DFT results

NbPdSi [Pnma] by TM -> density of states N(E) averaged over approximately E_F ± 0.4 eV 0.562 states/eV per atom
Y3Pd2Si3 [P21/m], Zr substituting for Y (15-fold site), 1 in 12 by r2SCAN -> density of states N(E) averaged over approximately E_F ± 0.4 eV 0.423 states/eV per atom
ScHfMo4 [F-43m] by BEEF-vdW -> density of states N(E) averaged over approximately E_F ± 0.4 eV 0.854 states/eV per atom
Hf2Nb3C5 [C2/m], substitutional Ti impurity at the Nb site (site 1 of 2), substituted fraction x = 1/9 by HSE06 -> density of states N(E) averaged over approximately E_F ± 0.4 eV 0.227 states/eV per atom
HfN [P63/mmc], Se substituting for N, 1 in 24 by AM05 -> density of states N(E) averaged over approximately E_F ± 0.4 eV 0.256 states/eV per atom
CaNiCu4 [P-6m2] by LDA -> density of states N(E) averaged over approximately E_F ± 0.4 eV 0.372 states/eV per atom
Rh3CuAl2 [P4/mmm], neutral Cu-on-Rh antisite (8-fold site), supercell of 24 atoms by LDA -> density of states N(E) averaged over approximately E_F ± 0.4 eV 0.449 states/eV per atom
La4Pt3Zn [Pmm2] by r2SCAN+SOC -> density of states N(E) averaged over approximately E_F ± 0.4 eV 0.755 states/eV per atom
Ti3Si [Cmcm] by r2SCAN (remark: doubtful: the cell's symmetry or starting geometry may have kept it from a lower structure) -> density of states N(E) averaged over approximately E_F ± 0.4 eV 0.908 states/eV per atom
LaPd5P [P4/mmm], substitutional Ca impurity at the La site, substituted fraction x = 1/4 by vdW-DF -> density of states N(E) averaged over approximately E_F ± 0.4 eV 0.341 states/eV per atom
ScFe4Ga [F-43m] by r2SCAN -> density of states N(E) averaged over approximately E_F ± 0.4 eV 0.773 states/eV per atom, spin polarization near the Fermi level -35.73 %, max. atomic spin moment m_s 2.559 Bohr magnetons
WMo2Cr [P4mm], Re substituting for W, 1 in 8 by r2SCAN+SOC -> density of states N(E) averaged over approximately E_F ± 0.4 eV 0.615 states/eV per atom
PtPS [P213] by MS-B86bl -> density of states N(E) averaged over approximately E_F ± 0.4 eV 0.486 states/eV per atom
TiTaV2O6 [R3] by r2SCAN -> density of states N(E) averaged over approximately E_F ± 0.4 eV 0.329 states/eV per atom, spin polarization near the Fermi level -23.13 %, max. atomic spin moment m_s 2.156 Bohr magnetons
Ti3Ta2Nb2N7 [Cm], neutral missing Ta atom (site 1 of 2), supercell of 42 atoms by PBEsol -> density of states N(E) averaged over approximately E_F ± 0.4 eV 0.464 states/eV per atom
SnIn2GeP4 [Fmm2], neutral P vacancy (site 1 of 2), 32-atom cell by r2SCAN+D3(BJ)-ATM -> density of states N(E) averaged over approximately E_F ± 0.4 eV 0.136 states/eV per atom
Sr3ZrFe2O9 [P-3m1] by PBEsol -> density of states N(E) averaged over approximately E_F ± 0.4 eV 0.312 states/eV per atom, spin polarization near the Fermi level -26.70 %, max. atomic spin moment m_s 2.178 Bohr magnetons
Ni4Zn [R-3m], neutral missing Ni atom (next to 12 Ni), supercell of 35 atoms by r2SCAN -> density of states N(E) averaged over approximately E_F ± 0.4 eV 0.981 states/eV per atom, spin polarization near the Fermi level -61.58 %, net magnetic moment of the simulation cell (spin only) 16.47 Bohr magnetons, max. atomic spin moment m_s 0.805 Bohr magnetons
LaYCu2 [P4/mmm] by r2SCAN -> density of states N(E) averaged over approximately E_F ± 0.4 eV 0.740 states/eV per atom
BiSb2Te4 [R-3m] by HSE06+D3(BJ) (remark: doubtful) -> density of states N(E) averaged over approximately E_F ± 0.4 eV 0.416 states/eV per atom
Ni5Ge [Cmme] by r2SCAN -> density of states N(E) averaged over approximately E_F ± 0.4 eV 1.014 states/eV per atom, spin polarization near the Fermi level -50.76 %, max. atomic spin moment m_s 0.592 Bohr magnetons
VPdNi4 [F-43m], neutral missing vanadium atom, supercell of 24 atoms by HSE06 -> density of states N(E) averaged over approximately E_F ± 0.4 eV 0.611 states/eV per atom
Hf8C5N3 [R-3m] by r2SCAN+SOC -> density of states N(E) averaged over approximately E_F ± 0.4 eV 0.193 states/eV per atom
L10 VIr, substitutional Mg impurity at the vanadium site, substituted fraction x = 1/16 by r2SCAN+D3(BJ)-ATM -> density of states N(E) averaged over approximately E_F ± 0.4 eV 0.987 states/eV per atom
FeIr4Co3 [I4/mmm] by LDA -> density of states N(E) averaged over approximately E_F ± 0.4 eV 1.444 states/eV per atom, spin polarization near the Fermi level -0.16 %, max. atomic spin moment m_s 2.329 Bohr magnetons
Ca2IrO4 [Cmmm], neutral missing O atom (5-fold site), supercell of 28 atoms by LDA -> density of states N(E) averaged over approximately E_F ± 0.4 eV 0.498 states/eV per atom
TaWMo2Se8 [Cm], neutral interstitial Mo, supercell of 24 atoms by GFN1-xTB (tight binding) (remark: doubtful: the cells may differ in a second way, such as a distortion that only some of them made, so their differences needn't come from the stated change) -> density of states N(E) averaged over approximately E_F ± 0.4 eV 0.379 states/eV per atom
TiGaO3 [R3c] by PBEsol -> density of states N(E) averaged over approximately E_F ± 0.4 eV 0.533 states/eV per atom, spin polarization near the Fermi level 91.02 %, max. atomic spin moment m_s 0.657 Bohr magnetons, enthalpy of mixing ΔH_mix from the R-3c end members Ga2O3 and Ti2O3 129.6 meV atom⁻¹
Ti5CrN6 [C2/m] by MS-B86bl (remark: not the ground state) -> density of states N(E) averaged over approximately E_F ± 0.4 eV 0.391 states/eV per atom, spin polarization near the Fermi level 0.97 %, max. atomic spin moment m_s 2.353 Bohr magnetons
Ti2TaNbC4 [I4/mmm], substitutional P impurity at the C site (next to 2 Nb, 2 Ta and 2 Ti), substituted fraction x = 1/16 by r2SCAN+rVV10+SOC -> density of states N(E) averaged over approximately E_F ± 0.4 eV 0.279 states/eV per atom
IrWO5 [Amm2], neutral Ir vacancy, 28-atom cell by HSE06 -> density of states N(E) averaged over approximately E_F ± 0.4 eV 0.173 states/eV per atom
Co2Al5 [P63/mmc] by HISS -> density of states N(E) averaged over approximately E_F ± 0.4 eV 0.124 states/eV per atom